Q: What does r²SCAN give for cubic H₁₂KMg₄Na₃ (Im-3, cubic)?
A: The calculated band gap Eg is 3.9 eV.

Task: estimate the r²SCAN result for tetragonal Co₂Ge (I4/mmm, tetragonal).
Answer: density 8.93 g/cm³, cohesive energy of the solid 4.35 eV/atom and Fermi-level density of states 0.686 per eV per atom
Measurements on Co2Ge (hexagonal, P63/mmc) find a density of 8.91 g/cm³.

Task: estimate the r2SCAN with the RPA's correction result for ScZr2Al (P4/mmm).
Answer: average E_f of a set of vacancies after RPA correction 2.12 eV

Q: What does r2SCAN+rVV10 give for SrLaInS4 (Pnma)?
A: The net magnetic moment μ is 0.0 μB/atom.

Task: estimate the r²SCAN result for the (02-21) face of rhombohedral C₂MoTi (R3m, rhombohedral).
Answer: surface energy γ 3.2 J m⁻²

Q: What does HSE give for monoclinic B₅MgO₁₀Tl (P2₁/c, monoclinic)?
A: The calculated minimum direct band gap is 3.49 eV.

Q: What does r2SCAN+rVV10 give for cubic S₂Zr (Fd-3m, cubic)?
A: The modulus of rigidity is 31 GPa and the Young modulus is 76 GPa.

Q: What does r²SCAN give for a neutral O vacancy in Sr2La2Cu3O10 (I4/mmm)?
A: The change in total cell magnetization due to one vacancy is 0.00 μB.

Task: estimate the r²SCAN result for orthorhombic Nb₂O₆Sr (Amm2, orthorhombic).
Answer: density 4.93 g/cm³, decomposition energy (negative if stable) 40 meV/atom and cohesive energy of the solid 6.61 eV/atom
In the lab, Nb2O6Sr (monoclinic, P21/c) shows a density of 5.11 g/cm³ (298 K).

Task: estimate the RPBE result for the (11-20) face of rhombohedral Hg₇Mg₈Ti (R3m, rhombohedral).
Answer: ΔE_H (RPBE) -0.41 eV

Task: estimate the r²SCAN result for the (001) face of monoclinic LuSi₂Th (C2/c, monoclinic).
Answer: ΔE_ads of undissociated N₂ at the r²SCAN level -1.11 eV

Q: What does r²SCAN give for orthorhombic Nd₂O₁₂Pa₃Sm (Fddd, orthorhombic) (remark: 4f moments left out)?
A: The net magnetic moment μ is 0.0 μB/atom.

Q: What does r2SCAN+rVV10 give for tetragonal Gd₅IrSb₄ (I4/m, tetragonal) (remark: the magnetic order is undecided)?
A: The net magnetic moment μ is 0.7 μB/atom.

Q: What does r²SCAN give for BaBiO3 (R3)?
A: The net magnetic moment μ is 0.0 μB/atom.

Q: What does r2SCAN+rVV10 give for the (22-3) surface of Ag2MgSnO4 (C2/c)?
A: The surface energy γ is 1.3 J m⁻².

Q: What does HSEsol give for rhombohedral CuNaS₄Ta₂ (R3m, rhombohedral)?
A: The ΔEf is -1.2 eV/atom.